Calculated properties

[r2SCAN] CaGa₄In₂ in Cmcm, #63: real permittivity ε′ at 633 nm = -4.7, Im(ε) at 633 nm = 39
[r2SCAN] Y4TeS3 in P63/mmc: real permittivity ε′ at 633 nm = -10, Im(ε) at 633 nm = 6.4
[r2SCAN] Ba₂In₄IrPd in Amm2, #38: real permittivity ε′ at 633 nm = -3.5, Im(ε) at 633 nm = 14
[r2SCAN] Ca2PdSn8 in P4/mmm: real permittivity ε′ at 633 nm = -24, Im(ε) at 633 nm = 23
[r2SCAN] CuGe₃Pt₄Sr₂ in P4̄m2, #115: real permittivity ε′ at 633 nm = -6.4, Im(ε) at 633 nm = 11
[r2SCAN] Cu₃FeS₄ in P4̄3m, #215: real permittivity ε′ at 633 nm = 3.7, Im(ε) at 633 nm = 9.7
[r2SCAN] AlPdRuSc in P4mm, #99: real permittivity ε′ at 633 nm = -2.9, Im(ε) at 633 nm = 17
[r2SCAN] Co₂GaSr in P6₃/mmc, #194: real permittivity ε′ at 633 nm = -2.1, Im(ε) at 633 nm = 11